Computed values

formula; system; functional; remark; result
gas-phase reaction GaCl2(hmds) → GaCl2 + hmds; hmds: bis(trimethylsilyl)amido; a collision-limit estimate on CCSD(T)//PBE0-D3(BJ); not checked against measurements; "log10 of an upper bound on the high-pressure rate constant in s⁻¹ (200 °C) -23.2; log10 of an upper bound on the high-pressure rate constant in s⁻¹ (300 °C) -15.6; log10 of an upper bound on the high-pressure rate constant in s⁻¹ (400 °C) -10.2"
gas-phase dissociative ionization e⁻ + Si(OMe)2 → Si(OMe)⁺ + OCH3 + 2 e⁻; -; CCSD(T)//ωB97X-D3(BJ); not checked against measurements; thermochemical threshold energy at 0 K 11.04 eV
amorphous InGaZnO4; "In atom (bonded to 6 O; 3.84 Å from the defect) at an O vacancy (charge +2; the missing O was bonded to 1 In, 1 Ga and 2 Zn; nearest metals Zn at 1.9 Å, Ga at 2.1 Å, Zn at 2.5 Å, In at 3.0 Å and Ga at 3.1 Å)"; r2SCAN; "such values missed their lab check, which had only other elements; a learned potential made the glass"; "quadrupole coupling C_Q of ¹¹⁵In 173 MHz; field-gradient asymmetry η 0.72"
a free-standing (100) film of 8 cation layers cut from tetragonal (P42/nmc) HfO2; indexed on a 3.6 × 3.6 × 5.2 Å cell, at -3% biaxial strain, bare; LDA on r2SCAN+rVV10 geometries; "not checked against measurements; the film left that phase as it relaxed, and what it became depends on the search"; "excess energy per surface area (mean of both faces, relative to the equally strained crystal) 1.648 J/m²; energy relative to the bulk monoclinic (P21/c) phase without strain 581.4 meV per cation; magnitude of the difference between its faces' vacuum levels 0.00 eV"
unpassivated silicon (100) in the p(2×2) tilted-dimer structure; "surface Si atom (bonded to 3 Si, and to N of the adsorbate; 0.3 Å below the adsorbate-free surface's top heavy atom; one of 2 alike) beside reacted N2H4 (split into 2 × NH2 (on Si)), θ = 0.85 nm⁻²"; r2SCAN ΔSCF on r2SCAN+rVV10 geometries; other products may be lower; "core-level Si 2p3/2 binding energy (from the vacuum level of the adsorbate-free surface, calibrated to one measured line) 104.67 eV; core-level Si 2p3/2 binding-energy shift (relative to the substrate's own line) 0.42 eV; initial-state part of the Si 2p3/2 shift (relative to the substrate's own line) 0.07 eV; final-state (screening) part of the Si 2p3/2 shift (relative to the substrate's own line) 0.35 eV"
β-Si3N4(0001) surface with 6.0 NH2 and 6.0 NH groups per nm²; "surface N atom (bonded to 2 Si, and to Hf of the adsorbate; 1.4 Å below the adsorbate-free surface's top heavy atom) beside the adsorbed product of the step N-HfCl(NH2)2* + NH3 → N-Hf(NH2)3* + HCl (earlier: HfCl4 binds at N-H and loses Cl as HCl, then NH3 replaces the grafted group's Cl with NH2, releasing HCl (twice)), θ = 0.67 nm⁻²"; r2SCAN+rVV10; the product may have lower forms; "shortest bond length N-Si 1.69 Å; longest bond length N-Si 1.70 Å; bond length N-Hf (to the adsorbate) 2.19 Å"
TiAl3-type TaGa3; r2SCAN-relaxed structure; r2SCAN + spin-orbit coupling; -; "product ρλ of resistivity and mean free path (constant mean free path, along a) 56.4 ×10⁻¹⁶ Ω m²; product ρλ of resistivity and mean free path (constant mean free path, along c) 54.8 ×10⁻¹⁶ Ω m²; product ρλ of resistivity and mean free path (constant mean free path, from the conductivity's mean over directions) 55.9 ×10⁻¹⁶ Ω m²"
amorphous multicomponent oxide with In, Ga and Zn cations in a mole ratio of 1:3:2; "In atom (bonded to 5 O; 3.26 Å from the defect) at interstitial H (charge -1; as H on metal; nearest metals In at 1.7 Å, Zn at 1.9 Å, Ga at 2.3 Å, Ga at 2.9 Å and In at 3.3 Å)"; r2SCAN; "such values missed their lab check, which had only other elements; a learned potential made the glass; usually not the lowest form at this charge"; "quadrupole coupling C_Q of ¹¹⁵In 153 MHz; field-gradient asymmetry η 0.73"
zincblende BN; beryllium substituting for boron (BeB), q = -1, without phonon-carrier scattering; HSE06 (partly with r2SCAN force constants) + T-matrix and Boltzmann transport; "the same calculation in r2SCAN missed its lab check on dopants that give free carriers; the defect's scattering is probably a little low"; "lattice thermal conductivity at 300 K (1e17 defects/cm³) 905 W/(m K); lattice thermal conductivity at 300 K (1e18 defects/cm³) 903 W/(m K); lattice thermal conductivity at 300 K (1e19 defects/cm³) 889 W/(m K); lattice thermal conductivity at 300 K (1e20 defects/cm³) 779 W/(m K); lattice thermal conductivity at 300 K (1e21 defects/cm³) 459 W/(m K)"
reaction cyclo[CH(SiI3)CHCHCHCH]* → (Cp)* + SiI3* on Co/Si-terminated CoSi(100); -; optB88-vdW//rev-vdW-DF2; the same calculation in rev-vdW-DF2 missed its lab check; "activation barrier from the adsorbed reactant 0.59 eV; energy of the transition state relative to the gas-phase reactant -1.71 eV"
clean (100)-oriented TiN surface; "reaction MoCl5 → MoCl4* + Cl* at a full inhibitor layer of butanethiol (bound by BuSH → C4H9S* + ½ H2; 5.6 per nm²), less one molecule per cell,, surface cell area 1.78 nm²"; rev-vdW-DF2//r2SCAN+rVV10; "not checked against measurements; other bonds change too; the inhibitors move aside, over an unknown barrier; the reference layer relaxed to a lower form"; reaction energy (from the separated reactants to the adsorbed products) -2.22 eV
α-cristobalite SiO2 cut along the (101) plane and hydroxylated to 4.9 Q³ Si–OH groups per nm²; etch step (*O)3Si(CF3) + HF(g) → (*O)2SiF(CF3) + *OH (HF breaking the Si-O back bond), cell area 1.63 nm²; HSE06-D3(BJ)//r2SCAN+rVV10; r2SCAN+rVV10 missed its lab check on barriers; "activation barrier (from the adsorbed state) 1.53 eV; transition-state energy (relative to the separated reactants) 1.04 eV; reverse barrier 1.30 eV"